Relaxed structures from a DFT study of these cases:
- tricarbonyl(trimethylenemethane)ruthenium adsorbed on TiN(111), with a full layer of NH in the places of the next N
- the reaction Ru(tmm)(CO)3 → Ru(tmm)(CO)2* + CO (Ru(tmm)(CO)3 = tricarbonyl(trimethylenemethane)ruthenium) on TiN(111), with a full layer of NH in the places of the next N

They can include metastable forms and reference structures, such as a clean host or a free molecule. Learned potentials proposed many of the starting structures, and made any amorphous part.

A slab (C7H18N48O15RuTi48), relaxed in r2SCAN+rVV10 with the first 48 atoms held:
137
Lattice="10.3475 0 0 -5.1737 8.9612 0 0 0 30" pbc="T T F"
O 1.725 0 6
O 6.898 0 6
O -0.862 1.494 6
O 4.312 1.494 6
O 1.725 2.987 6
O 6.898 2.987 6
O -0.862 4.481 6
O 4.312 4.481 6
O -3.449 5.974 6
O 1.725 5.974 6
O -0.862 7.468 6
O 4.312 7.468 6
Ti 3.449 0 6.95
Ti 8.623 0 6.95
Ti 0.862 1.494 6.95
Ti 6.036 1.494 6.95
Ti -1.725 2.987 6.95
Ti 3.449 2.987 6.95
Ti 0.862 4.481 6.95
Ti 6.036 4.481 6.95
Ti -1.725 5.974 6.95
Ti 3.449 5.974 6.95
Ti -4.312 7.468 6.95
Ti 0.862 7.468 6.95
N 0 0 8.17
N 5.174 0 8.17
N 2.587 1.494 8.17
N 7.761 1.494 8.17
N 0 2.987 8.17
N 5.174 2.987 8.17
N -2.587 4.481 8.17
N 2.587 4.481 8.17
N 0 5.974 8.17
N 5.174 5.974 8.17
N -2.587 7.468 8.17
N 2.587 7.468 8.17
Ti 1.725 0 9.389
Ti 6.898 0 9.389
Ti -0.862 1.494 9.389
Ti 4.312 1.494 9.389
Ti 1.725 2.987 9.389
Ti 6.898 2.987 9.389
Ti -0.862 4.481 9.389
Ti 4.312 4.481 9.389
Ti -3.449 5.974 9.389
Ti 1.725 5.974 9.389
Ti -0.862 7.468 9.389
Ti 4.312 7.468 9.389
N 3.449 0.001 10.611
N 8.624 0.001 10.61
N 0.863 1.494 10.612
N 6.036 1.495 10.611
N -1.724 2.987 10.611
N 3.449 2.987 10.613
N 0.863 4.48 10.612
N 6.036 4.481 10.611
N -1.725 5.974 10.61
N 3.45 5.974 10.611
N -4.311 7.469 10.611
N 0.862 7.468 10.61
Ti -0.001 0.001 11.835
Ti 5.174 0.001 11.831
Ti 2.587 1.495 11.841
Ti 7.761 1.494 11.832
Ti 0.001 2.987 11.838
Ti 5.176 2.989 11.836
Ti -2.586 4.481 11.832
Ti 2.587 4.481 11.839
Ti -0.001 5.976 11.831
Ti 5.174 5.973 11.834
Ti -2.587 7.468 11.833
Ti 2.587 7.47 11.83
N 6.899 0 13.048
N 1.724 5.975 13.048
N -0.862 7.467 13.05
N 4.311 7.469 13.049
N 1.725 0.001 13.053
N -0.861 1.493 13.054
N 4.311 1.494 13.053
N 1.725 2.986 13.06
N 6.898 2.988 13.051
N -0.863 4.481 13.05
N 4.312 4.48 13.055
N -3.449 5.973 13.05
Ti 8.623 0.004 14.285
Ti 0.865 1.496 14.301
Ti 6.034 1.491 14.278
Ti 3.45 2.992 14.299
Ti 8.614 2.985 14.281
Ti 0.861 4.479 14.284
Ti 6.033 4.485 14.288
Ti -1.724 5.97 14.282
Ti 3.454 5.983 14.279
Ti -4.307 7.473 14.279
Ti 0.866 7.463 14.28
Ti -1.72 8.956 14.285
N 2.586 4.49 15.347
N 0 0 15.357
N 2.59 1.489 15.359
N 7.757 1.493 15.357
N -0.003 2.989 15.36
N 5.174 2.986 15.362
N 7.76 4.48 15.359
N 0.002 5.972 15.357
N 5.175 5.98 15.356
N -2.584 7.465 15.351
N 2.587 7.468 15.356
N 0.001 8.959 15.35
H 2.644 1.45 16.371
H 7.736 1.476 16.372
H -0.08 3.001 16.371
H 5.233 2.953 16.374
H -2.589 4.484 16.373
H 2.558 4.579 16.356
H -0.004 5.985 16.371
H 5.185 6.009 16.37
H -2.605 7.443 16.364
H 2.583 7.483 16.371
H 0.042 8.945 16.362
H 5.169 8.926 16.371
H 1.768 2.946 17.762
H 3.512 3.495 17.897
C 2.634 3.101 18.396
O -3.776 8.194 18.39
O 5.85 0.75 18.58
C 2.063 0.028 18.879
C 4.809 0.952 19.013
Ru 3.099 1.376 19.755
H 0.467 2.482 19.818
C 2.452 3.356 19.79
H 4.548 3.814 20.107
C 1.368 2.649 20.397
C 3.657 3.394 20.558
C 3.322 0.413 21.391
H 1.24 2.709 21.471
H 3.588 3.47 21.636
O -1.73 8.836 22.393

A slab (C7H18N48O15RuTi48), relaxed in r2SCAN+rVV10 with the first 48 atoms held:
137
Lattice="10.3475 0 0 -5.1737 8.9612 0 0 0 30" pbc="T T F"
O 1.725 0 6
O 6.898 0 6
O -0.862 1.494 6
O 4.312 1.494 6
O 1.725 2.987 6
O 6.898 2.987 6
O -0.862 4.481 6
O 4.312 4.481 6
O -3.449 5.974 6
O 1.725 5.974 6
O -0.862 7.468 6
O 4.312 7.468 6
Ti 3.449 0 6.95
Ti 8.623 0 6.95
Ti 0.862 1.494 6.95
Ti 6.036 1.494 6.95
Ti -1.725 2.987 6.95
Ti 3.449 2.987 6.95
Ti 0.862 4.481 6.95
Ti 6.036 4.481 6.95
Ti -1.725 5.974 6.95
Ti 3.449 5.974 6.95
Ti -4.312 7.468 6.95
Ti 0.862 7.468 6.95
N 0 0 8.17
N 5.174 0 8.17
N 2.587 1.494 8.17
N 7.761 1.494 8.17
N 0 2.987 8.17
N 5.174 2.987 8.17
N -2.587 4.481 8.17
N 2.587 4.481 8.17
N 0 5.974 8.17
N 5.174 5.974 8.17
N -2.587 7.468 8.17
N 2.587 7.468 8.17
Ti 1.725 0 9.389
Ti 6.898 0 9.389
Ti -0.862 1.494 9.389
Ti 4.312 1.494 9.389
Ti 1.725 2.987 9.389
Ti 6.898 2.987 9.389
Ti -0.862 4.481 9.389
Ti 4.312 4.481 9.389
Ti -3.449 5.974 9.389
Ti 1.725 5.974 9.389
Ti -0.862 7.468 9.389
Ti 4.312 7.468 9.389
N 3.449 0.001 10.612
N 8.624 0.001 10.611
N 0.863 1.494 10.612
N 6.036 1.494 10.611
N -1.724 2.987 10.61
N 3.449 2.987 10.612
N 0.863 4.481 10.611
N 6.036 4.481 10.611
N -1.724 5.975 10.611
N 3.45 5.974 10.611
N -4.311 7.468 10.611
N 0.862 7.468 10.61
Ti 0.001 0 11.836
Ti 5.174 0.001 11.835
Ti 2.587 1.494 11.839
Ti 7.762 1.494 11.833
Ti 0.001 2.989 11.835
Ti 5.175 2.988 11.835
Ti -2.587 4.481 11.831
Ti 2.587 4.481 11.836
Ti 0.001 5.975 11.833
Ti 5.175 5.975 11.833
Ti -2.587 7.469 11.835
Ti 2.587 7.469 11.832
N 1.725 0 13.055
N 6.899 0.001 13.051
N -0.862 1.494 13.051
N 4.312 1.494 13.055
N 1.724 2.988 13.055
N 6.899 2.987 13.051
N -0.862 4.481 13.05
N 4.311 4.48 13.051
N -3.45 5.974 13.051
N 1.724 5.974 13.051
N -0.862 7.468 13.051
N 4.312 7.467 13.051
Ti 3.451 -0.001 14.291
Ti 8.621 0.002 14.282
Ti 0.862 1.495 14.29
Ti 6.036 1.495 14.287
Ti 3.45 2.989 14.29
Ti 8.621 2.988 14.281
Ti 0.863 4.481 14.289
Ti 6.036 4.484 14.282
Ti -1.723 5.973 14.281
Ti 3.452 5.978 14.281
Ti -4.311 7.47 14.287
Ti 0.864 7.466 14.281
N 5.176 0 15.354
N 10.346 0 15.355
N 2.587 1.494 15.363
N 7.761 1.494 15.357
N -0.001 2.989 15.354
N 5.176 2.989 15.355
N -2.587 4.481 15.355
N 2.587 4.483 15.354
N 0 5.975 15.357
N 5.174 5.974 15.357
N -2.587 7.466 15.355
N 2.587 7.468 15.355
H 2.588 1.496 16.378
H 7.778 1.495 16.371
H -0.035 2.992 16.367
H 5.197 3.01 16.368
H -2.587 4.48 16.37
H 2.6 4.514 16.367
H -0.01 5.991 16.371
H 5.165 5.958 16.371
H -2.575 7.436 16.367
H 2.587 7.468 16.37
H 0.023 8.936 16.367
H 5.143 8.957 16.368
O -0.138 1.519 18.369
O 3.944 3.891 18.369
O -1.221 8.126 18.357
C 3.429 0.073 18.816
C 0.911 1.521 18.825
C 3.424 2.98 18.825
Ru 2.59 1.522 19.745
C 1.902 0.306 21.496
C 3.989 1.517 21.495
C 1.896 2.718 21.508
H 0.826 0.275 21.612
H 4.553 0.599 21.602
H 4.549 2.436 21.611
H 0.82 2.742 21.624
H 2.409 3.665 21.624
H -2.755 8.321 21.601
C 2.597 1.512 21.823

A slab (C7H18N48O15RuTi48), relaxed in r2SCAN+rVV10 with the first 48 atoms held:
137
Lattice="10.3475 0 0 -5.1737 8.9612 0 0 0 30" pbc="T T F"
O 1.725 0 6
O 6.898 0 6
O -0.862 1.494 6
O 4.312 1.494 6
O 1.725 2.987 6
O 6.898 2.987 6
O -0.862 4.481 6
O 4.312 4.481 6
O -3.449 5.974 6
O 1.725 5.974 6
O -0.862 7.468 6
O 4.312 7.468 6
Ti 3.449 0 6.95
Ti 8.623 0 6.95
Ti 0.862 1.494 6.95
Ti 6.036 1.494 6.95
Ti -1.725 2.987 6.95
Ti 3.449 2.987 6.95
Ti 0.862 4.481 6.95
Ti 6.036 4.481 6.95
Ti -1.725 5.974 6.95
Ti 3.449 5.974 6.95
Ti -4.312 7.468 6.95
Ti 0.862 7.468 6.95
N 0 0 8.17
N 5.174 0 8.17
N 2.587 1.494 8.17
N 7.761 1.494 8.17
N 0 2.987 8.17
N 5.174 2.987 8.17
N -2.587 4.481 8.17
N 2.587 4.481 8.17
N 0 5.974 8.17
N 5.174 5.974 8.17
N -2.587 7.468 8.17
N 2.587 7.468 8.17
Ti 1.725 0 9.389
Ti 6.898 0 9.389
Ti -0.862 1.494 9.389
Ti 4.312 1.494 9.389
Ti 1.725 2.987 9.389
Ti 6.898 2.987 9.389
Ti -0.862 4.481 9.389
Ti 4.312 4.481 9.389
Ti -3.449 5.974 9.389
Ti 1.725 5.974 9.389
Ti -0.862 7.468 9.389
Ti 4.312 7.468 9.389
N 3.45 0 10.612
N 8.623 0.001 10.61
N 0.864 1.494 10.611
N 6.035 1.494 10.611
N -1.724 2.988 10.61
N 3.45 2.987 10.612
N 0.863 4.481 10.61
N 6.036 4.481 10.611
N -1.724 5.975 10.611
N 3.45 5.974 10.61
N -4.31 7.468 10.611
N 0.862 7.468 10.611
Ti 0 0 11.831
Ti 5.173 0.001 11.838
Ti 2.589 1.494 11.84
Ti 7.763 1.495 11.83
Ti 0 2.988 11.833
Ti 5.174 2.988 11.837
Ti -2.587 4.481 11.833
Ti 2.587 4.482 11.836
Ti -0.001 5.976 11.834
Ti 5.174 5.974 11.833
Ti -2.586 7.467 11.837
Ti 2.59 7.468 11.831
N 6.9 0 13.047
N -0.863 1.494 13.05
N 4.311 7.467 13.049
N 1.726 0 13.053
N 4.31 1.494 13.058
N 1.726 2.987 13.053
N 6.899 2.988 13.05
N -0.863 4.481 13.05
N 4.311 4.48 13.054
N -3.449 5.974 13.051
N 1.726 5.974 13.05
N -0.863 7.468 13.055
Ti 8.619 0.003 14.281
Ti 0.859 1.494 14.284
Ti 6.037 1.497 14.28
Ti 3.451 2.986 14.299
Ti 8.62 2.99 14.282
Ti 0.864 4.476 14.282
Ti 6.037 4.49 14.283
Ti -1.721 5.976 14.287
Ti 3.451 5.975 14.287
Ti -4.313 7.473 14.279
Ti 0.867 7.461 14.279
Ti -1.719 8.959 14.299
N 0.01 8.959 15.347
N -0.002 0.002 15.352
N 2.583 1.493 15.36
N 7.759 1.493 15.357
N -0.003 2.987 15.35
N 5.177 2.988 15.359
N -2.587 4.482 15.359
N 2.586 4.481 15.359
N 0.003 5.971 15.356
N 5.175 5.977 15.356
N -2.588 7.468 15.361
N 2.587 7.469 15.357
H 2.532 1.461 16.373
H 7.769 1.496 16.371
H -0.007 3.012 16.363
H 5.216 3.031 16.372
H -2.585 4.479 16.373
H 2.563 4.491 16.373
H 0.021 5.951 16.371
H 5.172 6.004 16.37
H -2.651 7.437 16.373
H 2.601 7.465 16.372
H 0.107 8.95 16.354
H 5.142 8.948 16.365
H 4.222 1.324 17.849
H -1.263 8.478 17.868
C 3.947 0.447 18.423
O 1.111 3.306 18.458
O 5.532 7.607 18.467
C 1.48 2.328 18.927
C -4.158 8.42 18.935
C 4.219 0.411 19.825
Ru 2.166 0.747 19.756
H 4.351 2.571 19.982
H -1.514 7.285 20.008
C 4.073 1.662 20.502
C -1.492 8.242 20.516
C 1.169 0.914 21.379
H 4.155 1.685 21.582
H -1.421 8.207 21.596
O 0.611 1.004 22.373

A slab (C7H18N48O15RuTi48), relaxed in r2SCAN+rVV10 with the first 48 atoms held:
137
Lattice="10.3475 0 0 -5.1737 8.9612 0 0 0 30" pbc="T T F"
O 1.725 0 6
O 6.898 0 6
O -0.862 1.494 6
O 4.312 1.494 6
O 1.725 2.987 6
O 6.898 2.987 6
O -0.862 4.481 6
O 4.312 4.481 6
O -3.449 5.974 6
O 1.725 5.974 6
O -0.862 7.468 6
O 4.312 7.468 6
Ti 3.449 0 6.95
Ti 8.623 0 6.95
Ti 0.862 1.494 6.95
Ti 6.036 1.494 6.95
Ti -1.725 2.987 6.95
Ti 3.449 2.987 6.95
Ti 0.862 4.481 6.95
Ti 6.036 4.481 6.95
Ti -1.725 5.974 6.95
Ti 3.449 5.974 6.95
Ti -4.312 7.468 6.95
Ti 0.862 7.468 6.95
N 0 0 8.17
N 5.174 0 8.17
N 2.587 1.494 8.17
N 7.761 1.494 8.17
N 0 2.987 8.17
N 5.174 2.987 8.17
N -2.587 4.481 8.17
N 2.587 4.481 8.17
N 0 5.974 8.17
N 5.174 5.974 8.17
N -2.587 7.468 8.17
N 2.587 7.468 8.17
Ti 1.725 0 9.389
Ti 6.898 0 9.389
Ti -0.862 1.494 9.389
Ti 4.312 1.494 9.389
Ti 1.725 2.987 9.389
Ti 6.898 2.987 9.389
Ti -0.862 4.481 9.389
Ti 4.312 4.481 9.389
Ti -3.449 5.974 9.389
Ti 1.725 5.974 9.389
Ti -0.862 7.468 9.389
Ti 4.312 7.468 9.389
N 3.45 0.001 10.61
N 8.622 0 10.609
N 0.864 1.495 10.61
N 6.036 1.494 10.612
N -1.724 2.987 10.611
N 3.449 2.987 10.611
N 0.863 4.481 10.612
N 6.036 4.48 10.611
N -1.725 5.974 10.609
N 3.45 5.974 10.61
N -4.311 7.468 10.611
N 0.863 7.469 10.611
Ti 0 0.001 11.832
Ti 5.174 0.001 11.835
Ti 2.588 1.494 11.835
Ti 7.762 1.494 11.835
Ti 0.002 2.989 11.834
Ti 5.174 2.988 11.839
Ti -2.587 4.481 11.834
Ti 2.587 4.481 11.835
Ti 0 5.975 11.832
Ti 5.175 5.975 11.835
Ti -2.587 7.468 11.832
Ti 2.588 7.469 11.832
N 1.725 0 13.049
N -0.862 4.481 13.05
N 1.724 5.975 13.049
N 4.312 7.469 13.05
N 6.899 0 13.052
N -0.863 1.494 13.05
N 4.312 1.495 13.055
N 1.726 2.988 13.053
N 6.898 2.988 13.054
N 4.313 4.48 13.055
N -3.449 5.974 13.052
N -0.862 7.469 13.05
Ti 3.451 0.003 14.282
Ti 0.859 1.497 14.282
Ti 6.038 1.493 14.292
Ti -1.726 2.989 14.281
Ti 3.447 2.989 14.293
Ti 0.86 4.481 14.285
Ti 6.038 4.485 14.292
Ti -1.724 5.979 14.282
Ti 3.452 5.974 14.281
Ti -4.308 7.472 14.282
Ti 0.866 7.466 14.283
Ti 3.451 8.959 14.284
N 0.001 0.001 15.356
N 2.584 1.494 15.352
N 7.762 1.493 15.355
N -0.003 2.989 15.356
N 5.174 2.988 15.364
N -2.585 4.484 15.352
N 2.585 4.482 15.355
N 0 5.975 15.357
N 5.176 5.978 15.353
N -2.585 7.472 15.356
N 2.59 7.466 15.356
N 0.001 8.959 15.353
H 0 0.002 16.371
H 2.562 1.459 16.365
H 7.794 1.489 16.368
H -0.022 2.986 16.37
H 5.177 2.993 16.378
H -2.545 4.488 16.365
H 2.564 4.511 16.368
H -0.001 5.977 16.371
H 5.161 6.015 16.365
H 2.598 7.45 16.37
H -2.576 7.484 16.37
H -0.015 8.925 16.366
O 3.836 0.694 18.339
O 7.913 3.047 18.37
O 3.839 5.415 18.373
C 4.357 1.6 18.806
C 6.866 3.047 18.831
C 4.36 4.505 18.831
Ru 5.188 3.043 19.749
C 5.865 1.811 21.495
C 3.779 3.024 21.493
C 5.873 4.224 21.528
H 5.347 0.865 21.591
H 6.941 1.78 21.617
H 3.213 2.107 21.588
H 3.22 3.944 21.612
H 5.361 5.17 21.648
H 6.948 4.246 21.651
C 5.169 3.016 21.828

A slab (C7H18N48O15RuTi48), relaxed in r2SCAN+rVV10 with the first 48 atoms held:
137
Lattice="10.3475 0 0 -5.1737 8.9612 0 0 0 30" pbc="T T F"
O 1.725 0 6
O 6.898 0 6
O -0.862 1.494 6
O 4.312 1.494 6
O 1.725 2.987 6
O 6.898 2.987 6
O -0.862 4.481 6
O 4.312 4.481 6
O -3.449 5.974 6
O 1.725 5.974 6
O -0.862 7.468 6
O 4.312 7.468 6
Ti 3.449 0 6.95
Ti 8.623 0 6.95
Ti 0.862 1.494 6.95
Ti 6.036 1.494 6.95
Ti -1.725 2.987 6.95
Ti 3.449 2.987 6.95
Ti 0.862 4.481 6.95
Ti 6.036 4.481 6.95
Ti -1.725 5.974 6.95
Ti 3.449 5.974 6.95
Ti -4.312 7.468 6.95
Ti 0.862 7.468 6.95
N 0 0 8.17
N 5.174 0 8.17
N 2.587 1.494 8.17
N 7.761 1.494 8.17
N 0 2.987 8.17
N 5.174 2.987 8.17
N -2.587 4.481 8.17
N 2.587 4.481 8.17
N 0 5.974 8.17
N 5.174 5.974 8.17
N -2.587 7.468 8.17
N 2.587 7.468 8.17
Ti 1.725 0 9.389
Ti 6.898 0 9.389
Ti -0.862 1.494 9.389
Ti 4.312 1.494 9.389
Ti 1.725 2.987 9.389
Ti 6.898 2.987 9.389
Ti -0.862 4.481 9.389
Ti 4.312 4.481 9.389
Ti -3.449 5.974 9.389
Ti 1.725 5.974 9.389
Ti -0.862 7.468 9.389
Ti 4.312 7.468 9.389
N 3.449 0.001 10.611
N 8.623 0.001 10.609
N 0.863 1.495 10.611
N 6.036 1.494 10.61
N -1.724 2.988 10.611
N 3.449 2.988 10.612
N 0.863 4.481 10.613
N 6.037 4.481 10.611
N -1.724 5.974 10.612
N 3.449 5.974 10.611
N -4.31 7.468 10.61
N 0.862 7.467 10.611
Ti 5.174 0.001 11.831
Ti 2.587 1.495 11.837
Ti 7.759 1.492 11.83
Ti 0.001 2.989 11.841
Ti 5.176 2.988 11.834
Ti -2.585 4.481 11.837
Ti 2.588 4.48 11.839
Ti -0.001 5.975 11.839
Ti 5.175 5.975 11.831
Ti -2.587 7.469 11.834
Ti 2.588 7.47 11.829
Ti 5.173 8.959 11.83
N 6.899 0.001 13.048
N 9.485 1.492 13.047
N 4.312 7.468 13.048
N 4.312 1.495 13.052
N 1.725 2.988 13.06
N 6.897 2.987 13.05
N -0.861 4.481 13.059
N 4.312 4.48 13.051
N -3.448 5.975 13.052
N 1.724 5.973 13.052
N -0.862 7.468 13.051
N -3.449 8.96 13.05
Ti 8.627 0.007 14.279
Ti 0.869 1.488 14.282
Ti 6.036 1.497 14.283
Ti 3.446 2.988 14.294
Ti 8.614 2.989 14.28
Ti 0.861 4.478 14.307
Ti 6.028 4.485 14.282
Ti -1.723 5.971 14.293
Ti 3.45 5.983 14.278
Ti -4.307 7.47 14.283
Ti 0.87 7.472 14.278
Ti -1.716 8.956 14.281
N 0.002 0.002 15.354
N 5.177 0 15.356
N 2.589 1.49 15.358
N 7.761 1.496 15.354
N -0.005 2.98 15.356
N 5.173 2.989 15.359
N 2.59 4.488 15.355
N 7.757 4.48 15.358
N 0.004 5.98 15.356
N 5.173 5.977 15.356
N -2.584 7.468 15.359
N 2.589 7.472 15.354
H 2.615 1.431 16.37
H 7.756 1.459 16.367
H -0.089 2.848 16.357
H 5.181 2.985 16.374
H 7.704 4.473 16.371
H 2.631 4.552 16.366
H 0.039 6.048 16.367
H 5.166 5.987 16.37
H -2.591 7.472 16.373
H 2.602 7.495 16.369
H 5.146 8.939 16.367
H 0.016 8.96 16.37
H 1.56 3.128 17.511
H -0.581 4.41 17.561
O 9.046 0.751 18.369
C 1.735 3.455 18.529
C -0.341 4.698 18.578
H 2.72 3.252 18.933
C -0.785 1.588 18.96
C 1.012 4.583 19.032
H -0.97 5.462 19.019
Ru 0.07 2.973 19.957
C 1.206 4.853 20.422
H 2.182 4.676 20.857
H 0.606 5.62 20.895
C 1.075 1.808 21.092
C -1.387 3.286 21.156
O 1.713 1.132 21.759
O 8.091 3.513 21.863

A slab (C7H18N48O15RuTi48), relaxed in r2SCAN+rVV10 with the first 48 atoms held:
137
Lattice="10.3475 0 0 -5.1737 8.9612 0 0 0 30" pbc="T T F"
O 1.725 0 6
O 6.898 0 6
O -0.862 1.494 6
O 4.312 1.494 6
O 1.725 2.987 6
O 6.898 2.987 6
O -0.862 4.481 6
O 4.312 4.481 6
O -3.449 5.974 6
O 1.725 5.974 6
O -0.862 7.468 6
O 4.312 7.468 6
Ti 3.449 0 6.95
Ti 8.623 0 6.95
Ti 0.862 1.494 6.95
Ti 6.036 1.494 6.95
Ti -1.725 2.987 6.95
Ti 3.449 2.987 6.95
Ti 0.862 4.481 6.95
Ti 6.036 4.481 6.95
Ti -1.725 5.974 6.95
Ti 3.449 5.974 6.95
Ti -4.312 7.468 6.95
Ti 0.862 7.468 6.95
N 0 0 8.17
N 5.174 0 8.17
N 2.587 1.494 8.17
N 7.761 1.494 8.17
N 0 2.987 8.17
N 5.174 2.987 8.17
N -2.587 4.481 8.17
N 2.587 4.481 8.17
N 0 5.974 8.17
N 5.174 5.974 8.17
N -2.587 7.468 8.17
N 2.587 7.468 8.17
Ti 1.725 0 9.389
Ti 6.898 0 9.389
Ti -0.862 1.494 9.389
Ti 4.312 1.494 9.389
Ti 1.725 2.987 9.389
Ti 6.898 2.987 9.389
Ti -0.862 4.481 9.389
Ti 4.312 4.481 9.389
Ti -3.449 5.974 9.389
Ti 1.725 5.974 9.389
Ti -0.862 7.468 9.389
Ti 4.312 7.468 9.389
N 3.449 0.001 10.611
N 8.623 0.001 10.609
N 0.863 1.495 10.611
N 6.036 1.494 10.61
N -1.724 2.988 10.611
N 3.449 2.988 10.612
N 0.862 4.481 10.613
N 6.036 4.481 10.611
N -1.724 5.974 10.612
N 3.449 5.974 10.611
N -4.31 7.468 10.61
N 0.862 7.467 10.611
Ti 5.174 0.001 11.831
Ti 2.587 1.495 11.837
Ti 7.759 1.492 11.83
Ti 0.001 2.989 11.841
Ti 5.176 2.988 11.834
Ti -2.586 4.482 11.837
Ti 2.588 4.481 11.839
Ti -0.001 5.975 11.839
Ti 5.175 5.975 11.831
Ti -2.587 7.47 11.834
Ti 2.588 7.47 11.829
Ti 5.173 8.96 11.831
N 6.899 0.001 13.048
N 9.484 1.493 13.048
N 4.312 7.469 13.048
N 1.725 -0.001 13.05
N 4.312 1.495 13.052
N 1.724 2.989 13.06
N 6.897 2.987 13.051
N -0.861 4.481 13.06
N 4.312 4.481 13.051
N -3.448 5.975 13.051
N 1.724 5.973 13.052
N -0.862 7.468 13.051
Ti 8.627 0.007 14.28
Ti 0.869 1.488 14.282
Ti 6.035 1.498 14.283
Ti 3.446 2.988 14.294
Ti 8.614 2.99 14.282
Ti 0.86 4.477 14.306
Ti 6.027 4.486 14.281
Ti -1.723 5.972 14.293
Ti 3.45 5.983 14.278
Ti -4.307 7.471 14.283
Ti 0.87 7.472 14.278
Ti -1.716 8.957 14.281
N 0.002 0.002 15.354
N 5.177 0.001 15.356
N 2.589 1.491 15.358
N 7.761 1.496 15.354
N -0.005 2.979 15.356
N 5.173 2.99 15.358
N 2.59 4.488 15.356
N 7.757 4.482 15.358
N 0.004 5.98 15.356
N 5.173 5.978 15.355
N -2.585 7.469 15.358
N 2.589 7.471 15.355
H 5.191 0.002 16.37
H 2.615 1.436 16.37
H 7.757 1.459 16.368
H -0.086 2.844 16.356
H 5.181 2.987 16.373
H 2.629 4.55 16.367
H 7.693 4.483 16.37
H 0.037 6.045 16.368
H 5.164 5.992 16.37
H -2.591 7.472 16.373
H 2.6 7.492 16.37
H 5.147 8.94 16.367
H 1.538 3.142 17.532
H -0.626 4.397 17.539
O 9.06 0.718 18.387
C 1.695 3.485 18.548
C -0.402 4.695 18.557
C -0.798 1.576 18.97
H 2.678 3.302 18.967
C 0.947 4.606 19.028
H -1.049 5.451 18.986
Ru 0.019 2.991 19.959
C 1.118 4.895 20.418
H 2.09 4.738 20.869
H 0.497 5.656 20.875
C 1.032 1.862 21.122
C -1.455 3.291 21.14
O 1.67 1.207 21.81
O 8.017 3.509 21.843

A slab (C6H18N48O14RuTi48), relaxed in r2SCAN+rVV10 with the first 48 atoms held:
135
Lattice="10.3475 0 0 -5.1737 8.9612 0 0 0 30" pbc="T T F"
O 1.725 0 6
O 6.898 0 6
O -0.862 1.494 6
O 4.312 1.494 6
O 1.725 2.987 6
O 6.898 2.987 6
O -0.862 4.481 6
O 4.312 4.481 6
O -3.449 5.974 6
O 1.725 5.974 6
O -0.862 7.468 6
O 4.312 7.468 6
Ti 3.449 0 6.95
Ti 8.623 0 6.95
Ti 0.862 1.494 6.95
Ti 6.036 1.494 6.95
Ti -1.725 2.987 6.95
Ti 3.449 2.987 6.95
Ti 0.862 4.481 6.95
Ti 6.036 4.481 6.95
Ti -1.725 5.974 6.95
Ti 3.449 5.974 6.95
Ti -4.312 7.468 6.95
Ti 0.862 7.468 6.95
N 0 0 8.17
N 5.174 0 8.17
N 2.587 1.494 8.17
N 7.761 1.494 8.17
N 0 2.987 8.17
N 5.174 2.987 8.17
N -2.587 4.481 8.17
N 2.587 4.481 8.17
N 0 5.974 8.17
N 5.174 5.974 8.17
N -2.587 7.468 8.17
N 2.587 7.468 8.17
Ti 1.725 0 9.389
Ti 6.898 0 9.389
Ti -0.862 1.494 9.389
Ti 4.312 1.494 9.389
Ti 1.725 2.987 9.389
Ti 6.898 2.987 9.389
Ti -0.862 4.481 9.389
Ti 4.312 4.481 9.389
Ti -3.449 5.974 9.389
Ti 1.725 5.974 9.389
Ti -0.862 7.468 9.389
Ti 4.312 7.468 9.389
N 3.449 0 10.608
N 8.624 0 10.611
N 0.861 1.494 10.611
N 6.037 1.494 10.608
N -1.724 2.988 10.613
N 3.449 2.989 10.609
N 0.863 4.481 10.611
N 6.037 4.482 10.612
N -1.725 5.974 10.612
N 3.451 5.975 10.612
N -4.311 7.468 10.613
N 0.864 7.467 10.61
Ti 10.345 0.002 11.838
Ti 2.586 1.492 11.826
Ti 7.756 1.493 11.833
Ti 0.001 2.989 11.837
Ti 5.178 2.991 11.828
Ti -2.586 4.483 11.839
Ti 2.59 4.476 11.834
Ti 0.001 5.975 11.834
Ti 5.174 5.973 11.84
Ti -2.582 7.475 11.833
Ti 2.588 7.47 11.835
Ti 0 8.958 11.818
N 1.723 0.002 13.05
N 4.31 1.492 13.034
N -0.862 7.466 13.047
N 1.729 8.958 13.044
N -0.861 1.493 13.057
N 1.722 2.987 13.05
N 6.901 2.992 13.051
N -0.862 4.481 13.056
N 4.314 4.483 13.055
N 1.724 5.975 13.05
N 6.898 5.971 13.055
N 4.31 7.469 13.057
Ti 3.453 0.004 14.278
Ti 8.633 -0.001 14.305
Ti 0.88 1.497 14.304
Ti 6.038 1.489 14.256
Ti 3.445 2.996 14.271
Ti 8.624 2.98 14.298
Ti 0.857 4.49 14.292
Ti 6.027 4.467 14.317
Ti -1.727 5.974 14.291
Ti 3.447 5.981 14.295
Ti -4.306 7.465 14.286
Ti 0.857 7.482 14.288
N 5.169 0.019 15.342
N 5.17 2.973 15.343
N -2.584 7.468 15.348
N 2.595 1.498 15.352
N 7.757 1.491 15.351
N 0.002 2.99 15.358
N -2.585 4.479 15.361
N 2.584 4.484 15.351
N 0 5.979 15.357
N 5.174 5.975 15.359
N 2.585 7.471 15.359
N -5.168 8.959 15.358
H 5.12 2.803 16.349
H 2.703 1.523 16.367
H 7.677 1.467 16.364
H 0.012 2.979 16.373
H -2.554 4.51 16.374
H 2.565 4.467 16.365
H 0.022 6.008 16.372
H 5.178 6.001 16.375
H -2.594 7.498 16.362
H 2.552 7.457 16.375
H -5.127 8.953 16.373
H 0.012 8.956 16.378
H 6.647 3.179 17.838
H 4.232 3.887 17.838
C 3.062 0.246 18.439
Ru 4.747 1.071 18.379
C 0.569 8.444 18.483
O -3.155 8.716 18.526
O 1.194 7.477 18.592
C 6.427 2.56 18.703
C 4.084 3.227 18.688
H 7.282 2.156 19.231
H 3.136 3.324 19.203
C 5.221 2.793 19.429
C 4.926 1.776 20.409
H 3.982 1.823 20.938
H 5.746 1.323 20.952
